formula	case	functional	remark	E_TS(covered) − E_TS(clean), both relative to the gas phase [eV]
reaction Ir(EtCp)(chd)* → Ir(cyclo[C(CHCH3)CHCHCHCH])(chd)* + H* on Ir(211) precovered with 1.6 (EtCp) per nm²	1.82 nm² cell, chd: 1,3-cyclohexadiene	rev-vdW-DF2	this method missed its lab check on clean surfaces' barriers; it binds differently on the clean surface; the clean surface's value is doubtful	2.42
H elimination from the amidinate complex Rh(Me-amd)(CO)2* to Rh(CH3NC(CH3)NCH2)(CO)2* + H* on the Al-covered (11.4 per nm²) (111) face of rhodium	1.57 nm² cell, Me-amd: N,N'-dimethylacetamidinate	RPBE//rev-vdW-DF2	the layer has a lower arrangement that the search missed; the surface itself rearranges; the search may have missed a lower arrangement of the layer; it binds differently on the clean surface	-0.29